Computed values

compound & space group & case & theory & remark & result & expt. \\
\hline
Ir$_4$Hg$_3$Si & I4/mmm & - & PBEsol & without LO-TO splitting & highest-frequency Γ mode without LO–TO splitting 236 1/cm & - \\
ordered Si$_{0.375}$Ge$_{0.625}$ & P$\bar{4}$3m & - & r²SCAN & - & lowest q = 0 optical phonon frequency ν$_{opt}$ (minus sign if imaginary) 94.92 1/cm & - \\
ordered Cd$_{0.25}$Hg$_{0.75}$Te & I$\bar{4}$2m & biaxial ε$_∥$ = +2%, (100) plane & r2SCAN+rVV10 & - & energy relative to the unstrained structure 2.843 meV atom⁻¹; average in-plane stress (tensile positive) 0.662 GPa & - \\
C$_8$H$_4$Cl$_2$N$_2$ & C2/c & - & r2SCAN-L & - & calculated lowest direct band-gap energy E$_{dir}$ 2.668 eV & - \\
Ta2Se3 & P21/m & +0.75% biaxial strain in the (100) plane & r2SCAN+SOC & - & electronic DOS in a window of about ±0.2 eV centered on the Fermi energy 0.386 states/eV per atom & - \\
Pt$_2$Al$_3$ & P$\bar{3}$m1 & uniaxial strain ε = -2.4% along [0001] & r²SCAN & - & length of lattice vector a 4.234 Å; c-axis length 5.070 Å; density 9.940 g/cm^3; mean NN distance 2.478 Å; shortest center-to-vertex distance in the Al coordination polyhedron 2.452 Å; distance from Al to its farthest first-shell neighbor 3.026 Å & unstrained Pt2Al3 (hexagonal, P-3m1): a = 4.209 Å; unstrained Pt2Al3 (phase not stated): density 9.862 g/cm³ (phase stable below 1794 K, X-ray) \\
C$_7$H$_8$N$_4$Te & P2$_1$ & - & SCAN & doubtful & effective mass of electrons 5.18 m_0 & - \\
tetragonal YNbO4 & I41/a & -1% biaxial strain in the (001) plane & PBEsol & - & orientationally averaged effective hole mass (harmonic average) 1.885 m_0; median of the optical transition energies 7.937 eV; energy relative to the unstrained structure 2.911 meV atom⁻¹; average in-plane stress (tensile positive) -3.581 GPa & - \\
CsInI3 & R-3 & +0.75% biaxial strain in the (0001) plane & PBEsol & - & mean atomic volume 44 A^3/atom & - \\
Fe$_3$Al & I4/mmm & - & r2SCAN+SOC & - & electronic DOS in a window of about ±0.2 eV centered on the Fermi energy 0.800 states/eV per atom; maximum atom-resolved spin moment 2.515 μ_B; highest atom-resolved orbital moment m$_L$ in absolute value 0.064 μ_B & Fe3Al (phase not stated): ordered moment 1.46 μB (for Fe, Fe_A site, simple-cubic sublattice, neutron diffraction) \\
Al$_2$NP & R3m & at a pressure of 2 GPa & WC & - & mean atomic volume 15 A^3/atom & - \\
GaIn$_5$As$_3$Sb$_3$ & Pmm2 & uniaxial strain ε = +1.2% along [100] & N12 & - & calculated energy band gap 0.0 eV & - \\
YbScRh$_2$Te$_2$ & P$\bar{4}$m2 & - & SCAN+rVV10 & 4f levels left out & calculated energy band gap 0.0 eV & - \\
HfV2Se6 & C2/m & - & LDA & - & electronic DOS in a window of about ±0.2 eV centered on the Fermi energy 0.511 states/eV per atom; degree of spin polarisation around E$_F$ 55.48 %; maximum atom-resolved spin moment 1.056 μ_B & - \\
TiPdS$_2$ & P$\bar{6}$m2 & - & MACE-MPA-0 (machine-learned potential) & - & mean atomic volume 18 A^3/atom & - \\
Hf$_2$TaSe$_4$Te$_2$ & C2/m & sheared by +2.25% between the [010] and [001] axes & r2SCAN+D3(BJ) & - & electronic DOS in a window of about ±0.2 eV centered on the Fermi energy 0.338 states/eV per atom; energy relative to the unstrained structure 1.297 meV atom⁻¹; shearing stress (τ) 0.712 GPa & - \\
Kr & Im$\bar{3}$m & at a pressure of 1 GPa & HSE06+D3 & - & calculated energy band gap 8.7 eV & Kr (solid, Fm-3m) at ambient pressure: band gap 11.61 eV \\
tetragonal TlNa$_{2}$PSe$_{4}$ & I$\bar{4}$2m & in the Na$_{2}$TlPS$_{4}$ lattice & HSE06 & - & calculated energy band gap 2.6 eV & - \\
BiAuF$_6$ & Fm$\bar{3}$m & - & MACE-MPA-0 (machine-learned potential) & - & bulk modulus B$_0$ 64 GPa & - \\
WFe5 & P-62m & - & RPA@r2SCAN & doubtful & formation energy per atom 0.2 eV per atom & - \\
SnPb3 & Pmmn & on the lattice of GePb3 & HSE06 & - & electronic DOS in a window of about ±0.2 eV centered on the Fermi energy 0.137 states/eV per atom & - \\
B$_7$P$_3$As$_2$Sb$_2$ & R3m & - & ωB97X & doubtful: the k-mesh, or the interpolation on it, may be too coarse & calculated lowest direct band-gap energy E$_{dir}$ 10.89 eV & - \\
GeSb$_2$Te$_4$ & R$\bar{3}$m & - & revTPSS & - & calculated energy band gap 0.0 eV & - \\
ordered Cs$_{0.5}$Rb$_{1.5}$PI$_5$ & Pmm2 & - & PBEsol+D3 & - & orientationally averaged effective hole mass (harmonic average) 1.803 m_0 & - \\